Simulation summary

According to PBEsol+SOC, tetragonal UOTe in P4/nmm has a highest spin magnetic moment among all atomic sites of 1.587 Bohr magnetons and a magnitude of the largest atomic orbital magnetic moment of 2.007 Bohr magnetons. When UOTe (P4/nmm) is measured, the ordered moment is 2 μB (PbFCl type, for U).
According to DFT (PBEsol), CdHgRu4P2 in C2/m (2 + 2 superlattice) has an electronic density of states near the Fermi level (within about 0.4 eV) of 0.676 states/eV per atom.
At the SevenNet-l3i5 (machine-learned potential) level, monoclinic ordered AlGaSe1.5S0.5Te in Pm (2 + 2 superlattice) shows a bulk modulus of 23 GPa.
At the DFT (r2SCAN) level, W2Co5Ir5 in Pmmm (1 + 1 superlattice) (remark: doubtful: it includes the strain energy of another functional's geometry) shows an E_form of -0.01 eV atom⁻¹.
According to hybrid DFT (HSE06), xenotime-type GdAsO4 has a highest spin magnetic moment among all atomic sites of 6.943 Bohr magnetons.
According to DFT (PBEsol), triclinic ordered Sc0.25Ga0.25In0.25Al0.25N in P1 (2 + 2 superlattice) has a median photon energy of the optical transitions of 6.152 eV.
At the DFT (PBEsol) level, tetragonal NbWFe2Co8 in P-4m2 (1 + 1 superlattice) shows an electronic density of states near the Fermi level (within about 0.4 eV) of 1.296 states/eV per atom, a spin polarization P close to the Fermi level of -50.00 % and a highest spin magnetic moment among all atomic sites of 2.541 Bohr magnetons.
According to rMS-RPBEl, trigonal Au4In4BiSb in P-3m1 (2 + 2 superlattice) has a calculated bandgap of 0.00 eV.
At the HISS level, tetragonal FeCo2Ir2ZnGa2 in P4mm (1 + 1 superlattice) shows a net spin moment of 0.76 Bohr magnetons per atom.
At the DFT (PBEsol) level, tetragonal YPdAsP in P4/nmm shows a bulk modulus of 102 GPa.
At the MN15-L level, KBiSTe in P21/m shows a calculated bandgap of 1.49 eV.
According to DFT (r2SCAN), monoclinic Na2NbCl2Br4 in C2/m has an electronic density of states near the Fermi level (within about 0.4 eV) of 0.783 states/eV per atom.